crystal	space group	functional	result
ZnB₂Se₄	I4̄	DFT-PBEsol	density 5.25 g/cm³; energy above competing phases 34 meV/atom
TaHf₃CaBa₂KO₁₂	P1	DFT-r2SCAN	density 7.56 g/cm³; energy above competing phases 25 meV/atom; cohesive energy 6.85 eV/atom
ZrRuZnSn	F-43m	r2SCAN+rVV10	density 9.20 g/cm³; cohesive energy 4.80 eV/atom
ScPt4Sn5	P-6m2	DFT-PBEsol	density 11.13 g/cm³; energy above competing phases 35 meV/atom; states at Fermi level 0.46 per eV per atom
Na6PdSc2O7	P-1	r2SCAN+rVV10	density 3.63 g/cm³; energy above competing phases 63 meV/atom; cohesive energy 4.65 eV/atom
Cs12BaSn5I12	P3m1	DFT-r2SCAN	density 4.01 g/cm³; energy above competing phases 36 meV/atom; cohesive energy 2.84 eV/atom; states at Fermi level 0.08 per eV per atom
Al₂Si₇C₇N₂	Cmc2₁	DFT-r2SCAN	density 3.23 g/cm³; energy above competing phases 18 meV/atom; cohesive energy 6.28 eV/atom
LiAlGe3	Pnma	HSE06+D3	density 4.32 g/cm³
Cu₁₂SrBaO₈	P3₁21	r2SCAN+U	density 5.47 g/cm³; energy above competing phases 57 meV/atom
RhMn₂O₆	P4₂/mnm	r2SCAN+U	density 5.92 g/cm³; energy above competing phases 27 meV/atom
Bi₂OSe₂	P4/nmm	DFT-r2SCAN	density 8.09 g/cm³; energy above competing phases 30 meV/atom; cohesive energy 3.20 eV/atom
Li7I8	Cm	r2SCAN+D4	density 4.09 g/cm³; energy above competing phases 32 meV/atom
AlZnGeN₃	C222	DFT-r2SCAN	density 5.20 g/cm³; energy above competing phases 35 meV/atom; cohesive energy 4.60 eV/atom
Co₄MnVGe₂	Amm2	DFT-r2SCAN	density 8.58 g/cm³; energy above competing phases 62 meV/atom; cohesive energy 4.54 eV/atom; states at Fermi level 0.30 per eV per atom
Al₂Ba₃Ge₄	C2/m	DFT-r2SCAN	density 4.93 g/cm³; cohesive energy 3.76 eV/atom; states at Fermi level 0.373 per eV per atom
Ir₃LuB	Pm3̄m	SCAN	density 17.88 g/cm³; states at Fermi level 0.39 per eV per atom